DFT results

Task: estimate the HSE06 result for Ga<sub>5</sub>Co<sub>2</sub>Sr [Immm, orthorhombic].
Answer: formation energy from the elements -0.2 eV/atom

Q: What does r2SCAN give for Ni<sub>3</sub>CoSi<sub>4</sub> [Pmc2<sub>1</sub>, orthorhombic] (-1.5% biaxial strain in the (001) plane)?
A: The calculated band gap E<sub>g</sub> is 0.0 eV.

Q: What does SCAN0 give for NaBaHgBi [F-43m] (+1.5% biaxial strain in the (111) plane, other dimensions held)?
A: The calculated minimum direct energy gap is 1.728 eV.

Q: What does PBEsol give for In<sub>4</sub>AuAgYb<sub>2</sub> [Amm2, orthorhombic] (remark: doubtful: the average over energy may be far from the value at the Fermi level itself, and can even change the other way)?
A: The electronic density of states near the Fermi level (within about 0.2 eV) is 2.172 states/eV per atom.

Q: What does vdW-DF-cx give for NiN<sub>4</sub>H<sub>6</sub>O<sub>4</sub> [C2/m, monoclinic]?
A: The calculated minimum direct energy gap is 1.630 eV.

Task: estimate the DD-r2SCANH result for Cd<sub>6</sub>BeTe<sub>7</sub> [R3, rhombohedral].
Answer: calculated band gap E<sub>g</sub> 2.0 eV

Task: estimate the BEEF-vdW result for Co2Pt [Cm].
Answer: magnetic moment 1.3 μB/atom

Q: What does PBEsol give for InCoTiHf [P4mm, tetragonal] (+2% uniaxial strain along [110])?
A: The calculated band gap E<sub>g</sub> is 0.0 eV.

Q: What does r2SCAN give for ZnAgLaSr [Pm, monoclinic] (Pm order with 75% unlike pairs)?
A: The length of lattice vector a is 4.204 Å, the unit cell dimension b is 4.881 Å, the lattice parameter c is 6.188 Å, the density is 5.624 g/cm3 and the mean distance to the closest neighbouring atom is 3.048 Å.

Task: estimate the HSE06 result for Ca2LaNbO6 [C2/m].
Answer: mean distance d<sub>avg</sub> of the 6 nearest atoms from the La site 2.388 Å

Task: estimate the r2SCAN result for SnAl<sub>2</sub>SrBa<sub>2</sub>O<sub>9</sub> [P-3m1, trigonal].
Answer: length of lattice vector a 5.598 Å, lattice parameter c 6.847 Å, density 6.068 g/cm3 and mean distance to the closest neighbouring atom 2.105 Å

Task: estimate the AM05 result for Ag<sub>4</sub>Sr [I4/mmm, tetragonal].
Answer: cell volume per atom 23 Å^3/atom

Q: What does PBEsol give for sodium hexafluorozirconate [P-31m, trigonal] (remark: without LO-TO splitting)?
A: The ω<sub>max</sub>(Γ) is 571 cm-1.

Q: What does PET-MAD-S 1.6 (machine-learned potential) give for Sn<sub>3</sub>Zn<sub>4</sub>SiP<sub>8</sub> [C2, monoclinic] (+2.4% biaxial strain in the (001) plane, other dimensions held)?
A: The ΔE vs. the undeformed cell is 12.94 meV/atom and the average in-plane stress (σ<sub>xx</sub> + σ<sub>yy</sub>)/2 (tensile > 0) is 3.767 GPa.

Task: estimate the PBEsol result for TiMnIrRu [P42/mmc].
Answer: C<sub>13</sub> 202.3 GPa, C<sub>33</sub> 332.4 GPa, C<sub>44</sub> 149.7 GPa, largest single-site spin moment (m<sub>max</sub>) 3.264 μB, Poisson's ratio (Voigt–Reuss–Hill average) 0.297 and v<sub>L</sub> (polycrystal) 5.718 km s⁻¹

Q: What does r2SCAN give for Cu<sub>3</sub>RhLa<sub>4</sub> [Pmm2, orthorhombic]?
A: The lowest zone-center optical phonon frequency (negative if imaginary) is 29.37 cm-1.